Calculated properties

| crystal | case | functional | remark | result |
|---|---|---|---|---|
| non-crystalline In-Zn oxide of metal composition In:Zn = 1:5 | 60 Zn atoms, defect-free, quenched sample 5 | r2SCAN with semicore states | such values missed their lab check; a learned potential made the glass | mean size of the quadrupole coupling C_Q of ⁶⁷Zn (over all) 19.6 MHz; mean size of the quadrupole coupling C_Q of ⁶⁷Zn (over the 52 bonded to 4 O) 20.5 MHz; mean size of the quadrupole coupling C_Q of ⁶⁷Zn (over the 8 bonded to 5 O) 14.0 MHz |
| amorphous multicomponent oxide with In, Ga and Zn cations in a mole ratio of 2:1:2 | 28 Zn atoms, defect-free, quenched sample 6 | LAK on r2SCAN geometries | such values missed their lab check; a learned potential made the glass | mean size of the quadrupole coupling C_Q of ⁶⁷Zn (over all) 19.3 MHz; mean size of the quadrupole coupling C_Q of ⁶⁷Zn (over the 23 bonded to 4 O) 18.5 MHz; mean size of the quadrupole coupling C_Q of ⁶⁷Zn (over the 5 bonded to 5 O) 23.2 MHz |